crystal; space group; system; method; remark; result
Cu; Fm-3m; molybdenum as a solute on the (111) face, substitutional Mo on a first-layer Cu site at the base of the {100}-microfaceted (A) step of unreconstructed (557), terrace width 12.4 Å, Mo spacing 7.6 Å along the step; RPBE on rescaled PBEsol geometries; relaxed with another moment than this method's; μ(Mo) 1.6 μ_B
Ti2N; P4_2/mnm; Mo diffusing by the vacancy mechanism, replacing titanium, with a titanium-site vacancy as its partner; DFT (r2SCAN); -; "Mo magnetic moment in the lowest-energy configuration 0.0 μ_B; defect-induced volume change upon relaxation, lowest-energy state -3.9 Å³; shortest Mo-N distance in the lowest-energy state 2.10 Å"
Ti5Si3; P6_3/mcm; Mo_i migration; DFT (r2SCAN); -; "Mo magnetic moment in the lowest-energy configuration 0.0 μ_B; defect-induced volume change upon relaxation, lowest-energy state 17.2 Å³; shortest Mo-Ti distance in the lowest-energy state 2.58 Å; shortest Mo-Si distance in the lowest-energy state 2.79 Å"